DFT results

| Formula | Symmetry | Case | Functional | Remark | Result |
|---|---|---|---|---|---|
| monoclinic HfO2 | P21/c | C on O's site next to Zr on Hf's site, charge +3, at a 3-fold site of O, C1 symmetry | PBEsol at r²SCAN's lattice | - | average distance between the defect C atom and 2 neighboring O atoms 1.394 angstrom |
| elementary step Mo(CO)4* + * → Mo(CO)3* + CO* on Si-terminated Mo3Si(110) | - | - | rev-vdW-DF2 | this method missed its lab check; no saddle, as the path falls straight to the products | barrier along the proposed path, relative to the adsorbed reactant 0.33 eV |